Simulation summary

Task: estimate the MACE-MPA-0 (machine-learned potential) result for BaGe2PdSi [I4mm, #107].
Answer: VRH shear modulus G 31.23 GPa, VRH-averaged elastic modulus E 80.77 GPa, elastic stiffness constant C11 107.0 GPa, elastic stiffness constant C12 42.47 GPa, elastic stiffness constant C13 44.17 GPa and elastic stiffness constant C33 110.8 GPa

Q: What does DFT-LDA give for Pb5SSeTe3 [R3m, #160]?
A: The VRH shear modulus G is 31.88 GPa, the VRH-averaged elastic modulus E is 79.66 GPa, the ν_VRH is 0.250, the longitudinal acoustic velocity (polycrystalline average) is 3.325 km/s and the transverse sound velocity v_t of the polycrystalline aggregate is 1.921 km/s.